First-principles data

MgCd4S3Se2 in R3m, #160 by GGA-PBEsol -> elastic stiffness constant C13 39.74 GPa, elastic stiffness constant C33 89.72 GPa, elastic stiffness constant C44 14.37 GPa, Hill-averaged Poisson ratio 0.365, vL (polycrystal) 4.073 km/s, transverse elastic wave velocity in the polycrystal 1.877 km/s
AuCu7Sn8 in P2/m, #10, As substituting for Sn (site 3 of 3), 1 out of 16 by SOGGA -> density of states N(E) averaged over approximately EF ± 0.4 eV 0.342 states/eV per atom